Computed values

With rev-vdW-DF2, we obtain for ZrSe$_5$ in Cmcm, orthorhombic a volume per atom of 26.2 Å³/atom.